crystal  space group  functional  remark  E_f [eV/atom]
Ga3In2P2Sb3  R3m, no. 160  HSE06  doubtful: it includes the strain energy of another functional's geometry  -0.23
CrMo2Ir6Zn3  Cmmm  MACE-MPA-0 (machine-learned potential)  -  -0.25
BaSrAuBi  F-43m  LDA  -  -0.87
Ag8W  I4/mmm, no. 139  SevenNet-l3i5 (machine-learned potential)  -  0.38
Cr7Ge  Pm-3, no. 200  LDA  doubtful: it includes the strain energy of another functional's geometry  -0.01
Ca8AgPd3  P422  HSE06  -  -0.47
Be2CdSe5Zn2  R3m, no. 160  PBEsol  -  -0.63
ScSn3C3N  Pm  LAK  doubtful: it includes the strain energy of another functional's geometry  0.23
Al7As3P2Sb2  R3m, no. 160  PBEsol  -  -0.34
Zr4Cu3PdAl4  P2/m  optB88-vdW  doubtful: it includes the strain energy of another functional's geometry  -0.48
Zr3Cu4Ga2  P-62m  PET-MAD-S 1.6 (machine-learned potential)  -  -0.41
double perovskite Ba2O6ScTa  Fm-3m, no. 225  LDA  -  -3.61
GaMg6Zn  Pm-3, no. 200  r²SCAN+D3(BJ)  -  -0.03
CoCrNi2  P4/mmm, no. 123  MACE-MPA-0 (machine-learned potential)  -  0.03
NbTiV4  F-43m, no. 216  HSE06  -  0.02
LaSr4  R-3m, no. 166  PET-OMAD-S (machine-learned potential)  -  0.19
AsFLaRh  P4/nmm, no. 129  PET-MAD-S 1.6 (machine-learned potential)  -  -2.24
C2Hf3N2Nb  P4/mmm, no. 123  LDA  -  -1.52
Na2PdSe2  Cmc21, no. 36  r²SCAN+D3(BJ)  doubtful: it includes the strain energy of another functional's geometry  -0.96
AlAuLiSc  F-43m, no. 216  PET-OMat-S (machine-learned potential)  -  -0.65
Ru3Zn  I4/mmm, no. 139  PET-OMat-S (machine-learned potential)  -  0.18
AuBrCs2  Fm-3m, no. 225  vdW-DF-cx  -  -1.27
Mg4SSeTe2  Amm2, no. 38  PBEsol  -  -1.04
Cs2I4Se  I4/mmm, no. 139  PBEsol  -  -1.08
Ga5In3P8  P3m1, no. 156  r2SCAN  doubtful: two programs disagree under PBEsol  -0.42
GaGeTa2  R3m, no. 160  PET-OMAD-S (machine-learned potential)  -  -0.13
CsPbSb  R3m, no. 160  r2SCAN  -  -0.44
Al2As2Ga3InP4  Cm, no. 8  r2SCAN  -  -0.53
Pt3Ru5  Amm2, no. 38  PBEsol  -  0.06
Ca3Pd2  Immm, no. 71  r2SCAN  -  -0.57
Au3Co  R-3m, no. 166  OFR2  doubtful: it includes the strain energy of another functional's geometry  0.17
MgPd2Pt  P4/mmm, no. 123  HSE06  -  -0.62